Simulation summary

Task: estimate the HSE06 ΔSCF on r2SCAN geometries result for an O atom (of a hydroxyl; neighbours In at 2.20 Å (which has 5 O), In at 2.22 Å (6 O), In at 2.25 Å (5 O); H at 0.971 Å; 0.97 Å from the defect) at interstitial H (charge -1; as a hydroxyl; nearest metals In at 2.4 Å, In at 2.5 Å, In at 2.5 Å, In at 2.6 Å and In at 3.1 Å) in a-In–Ga–Zn–O with cation ratio In:Ga:Zn = 10:1:1 (remark: a learned potential made the glass; it may ionize in a larger cell; metals trap two of the electrons, and in HSE06 such forms are almost never as stable as charge +1; includes a lasting rearrangement of the glass; without the cell's charged background, about 0.2 eV higher per unit of positive charge).
Answer: O 1s binding energy relative to the average for oxygen in the defect-free film 2.19 eV

Task: estimate the r2SCAN ΔSCF result for an O atom (neighbours Ga at 1.80 Å (which has 4 O), In at 2.09 Å (5 O), In at 2.23 Å (6 O); 2.73 Å from the defect) at an O vacancy holding two H (charge 0; as two H on metals; the missing O was bonded to 2 In and 1 Zn; nearest metals In at 2.0 Å, Zn at 2.1 Å, In at 2.1 Å, Zn at 3.6 Å and Zn at 3.6 Å) in a-InGaZnO4 (low density, 5.53 g/cc) (remark: not checked against measurements; a learned potential made the glass).
Answer: O 1s binding energy relative to the average for oxygen in the defect-free film -0.27 eV

Task: estimate the LAK ΔSCF on r2SCAN geometries result for an O atom (of a hydroxyl; neighbours In at 2.21 Å (which has 5 O), In at 2.22 Å (5 O), In at 2.28 Å (5 O); H at 0.972 Å; 0.97 Å from the defect) at an O vacancy holding two H (charge +2; as one H on metal and a hydroxyl; the missing O was bonded to 4 In; nearest metals In at 2.1 Å, In at 2.5 Å, In at 2.8 Å, In at 2.9 Å and In at 3.5 Å) in In2O3 (amorphous) (remark: a learned potential made the glass; without the cell's charged background, about 0.2 eV higher per unit of positive charge).
Answer: O 1s binding energy relative to the average for oxygen in the defect-free film 2.79 eV

Q: What does r2SCAN ΔSCF give for an O atom (neighbours Ga at 1.87 Å (which has 4 O), In at 2.04 Å (4 O), In at 2.20 Å (4 O); 2.53 Å from the defect) at an O vacancy (charge 0; the missing O was bonded to 3 In; nearest metals In at 1.8 Å, In at 2.0 Å, In at 2.0 Å, Ga at 3.2 Å and In at 3.6 Å) in amorphous In-Ga-O with In:Ga = 1:1 (remark: not checked against measurements; a learned potential made the glass)?
A: The O 1s binding energy relative to the average for oxygen in the defect-free film is -0.30 eV.

Q: What does PBEsol ΔSCF on HSE06 geometries give for an O atom (bonded to 2 Si at 1.61 to 1.68 Å with an angle of 152°; 3.5 Å from the defect's centre; at the interface) at a Si dangling bond (backed by three Si, a centre of the Pb family) (charge -1; 0.9 Å into the Si from the interface) in a stack of SiO2 on Si(110) (model 2) (remark: atoms' shifts narrowly missed their lab check; one small model of the interface)?
A: The O 1s CLS vs. mean BE inside defect-free a-SiO2 is -1.46 eV, the oxygen 1s chemical shift excluding final-state screening, referred to the average photoemission line inside the amorphous SiO2 film without the defect is -0.38 eV and the screening contribution to the O 1s binding-energy shift with respect to the average inside the a-SiO2 without the defect is -1.08 eV.

Q: What does HSE06 ΔSCF on r2SCAN geometries give for an O atom (neighbours Zn at 1.96 Å (which has 4 O), Zn at 2.00 Å (5 O), In at 2.16 Å (6 O), In at 2.18 Å (6 O)) in amorphous In-Zn-O with In:Zn = 1:5 (defect-free, quenched sample 1) (remark: not checked against measurements; a learned potential made the glass)?
A: The O 1s binding energy relative to the average for oxygen in the defect-free film is -0.27 eV.

Task: estimate the HSE06 ΔSCF on r2SCAN geometries result for an O atom (neighbours In at 2.06 Å (which has 5 O), In at 2.10 Å (5 O), In at 2.18 Å (5 O)) in amorphous In-Zn-O with In:Zn = 5:1 (defect-free, quenched sample 2) (remark: not checked against measurements; a learned potential made the glass).
Answer: O 1s binding energy relative to the average for oxygen in the defect-free film -0.22 eV

Task: estimate the PBEsol ΔSCF on r2SCAN geometries result for Ru on Al's site in alpha-Al2O3 (R-3c) (charge -1, atom: O with 3 Al at 1.80 to 1.92 Å and 1 Ru at 2.07 Å, 2.1 Å from the defect) (remark: such values missed their lab check).
Answer: O 1s core-electron binding energy shift (ΔCEBE) relative to the pristine lattice -0.88 eV

Q: What does r2SCAN ΔSCF give for an O atom (neighbours Ga at 1.92 Å (which has 5 O), In at 2.02 Å (5 O), In at 2.03 Å (6 O); 3.75 Å from the defect) at an O vacancy (charge 0; the missing O was bonded to 2 In, 1 Ga and 1 Zn; nearest metals Zn at 1.4 Å, In at 2.3 Å, In at 2.4 Å, Ga at 2.4 Å and Zn at 3.5 Å) in a-In–Ga–Zn–O with cation ratio In:Ga:Zn = 2:1:1 (remark: not checked against measurements; a learned potential made the glass; it may ionize in a larger cell)?
A: The O 1s binding energy relative to the average for oxygen in the defect-free film is -0.47 eV.

Q: What does PBEsol ΔSCF on r2SCAN+rVV10 geometries give for an O atom (in CO; bonded to C) of reacted COS (split into CO (on Ru) and S (on Ru)) on clean (0001) surface of ruthenium (coverage 0.99 per nm²) (remark: not checked against measurements; other products may be lower)?
A: The O 1s binding energy shift relative to O bonded to C in gas-phase COS (work function of the adsorbate-free surface added) is -3.48 eV.

Task: estimate the HSE06 ΔSCF on r2SCAN geometries result for Li on Zn's site next to Sn on Zn's site in wurtzite ZnO (P63mc) (charge +1, atom: O with 1 Sn at 1.97 Å, 2 Zn at 1.98 Å and 1 Li at 2.07 Å, 2.0 Å from the defect) (remark: such values missed their lab check).
Answer: O 1s core-electron binding energy shift (ΔCEBE) relative to the pristine lattice 0.70 eV

Task: estimate the LAK ΔSCF on r2SCAN geometries result for an O atom (neighbours Ga at 1.88 Å (which has 5 O), Zn at 1.89 Å (3 O), Zn at 2.11 Å (4 O), In at 2.36 Å (6 O); 2.41 Å from the defect) at an O vacancy holding one H (charge +1; as H on metal; the missing O was bonded to 1 Ga and 3 Zn; nearest metals Zn at 1.7 Å, Zn at 1.9 Å, Zn at 2.1 Å, Ga at 2.7 Å and In at 3.5 Å) in a-In–Ga–Zn–O with cation ratio In:Ga:Zn = 1:2:1 (remark: not checked against measurements; a learned potential made the glass; without the cell's charged background, about 0.2 eV higher per unit of positive charge).
Answer: O 1s binding energy relative to the average for oxygen in the defect-free film -0.12 eV